Simulation summary

- URhSi$_5$ (P4/mmm): PET-OMat-S (machine-learned potential) lowest zone-center optical phonon frequency (negative if imaginary) -70.74 cm-1
- SnGe$_2$STe$_2$ (P$\bar{3}$m1), pressure: 3 GPa: r²SCAN near-Fermi-level density of states (DOS, window half-width ≈ 0.2 eV) 0.049 states/eV per atom